r²SCAN ΔSCF on r²SCAN+rVV10 geometries gives a surface O atom (bonded to H and Si, and to Hf of the adsorbate; donating an H bond to O; level with the adsorbate-free surface's top heavy atom) beside the adsorbed product of the step O-HfCl3* + H2S → O-HfCl2(SH)* + HCl (earlier: HfCl4 binds at O-H and loses Cl as HCl) on α-cristobalite SiO2(101) slab with single (Q3) silanols at a coverage of 4.9 nm⁻² (coverage = 0.61/nm2) (remark: its lab check passed, but had no case like this; the product may have lower forms) an O 1s BE (vs. E_vac of the adsorbate-free surface, one-point calibration to experiment) of 539.45 eV, an O 1s BE shift from the substrate signal of 1.48 eV, an initial-state part of BE(O 1s) − BE(substrate O 1s) of 1.38 eV and a final-state term of ΔEB(O 1s) relative to the substrate peak of 0.10 eV.
HSE06 ΔSCF on r²SCAN+rVV10 geometries predicts that a surface O atom (bonded to 2 Al, and to Si of the adsorbate; 0.4 Å above the adsorbate-free surface's top heavy atom) beside reacted SiMe3(OMe) (split into C3H9OSi (on Al and O) and CH3 (on Al)) on bare alpha-Al2O3 (0001) (coverage = 0.73/nm2) (remark: its lab check passed, but had no case like this; other products may be lower) has an O 1s BE (vs. E_vac of the adsorbate-free surface, one-point calibration to experiment) of 536.60 eV and an O 1s BE shift from the substrate signal of 1.36 eV.
HSE06 ΔSCF on r²SCAN+rVV10 geometries predicts that a surface O atom (bonded to H and 2 Hf, and to Mo of the adsorbate; 0.2 Å above the adsorbate-free surface's top heavy atom) beside the adsorbed product of the step O-H* + MoO2Cl2 → O-MoO2Cl* + HCl on hydroxylated monoclinic HfO2(001) surface (7.6 bridging OH/nm²) (coverage = 0.95/nm2) (remark: its lab check passed, but had no case like this; the product may have lower forms) has an O 1s BE (vs. E_vac of the adsorbate-free surface, one-point calibration to experiment) of 537.38 eV and an O 1s BE shift from the substrate signal of 2.07 eV.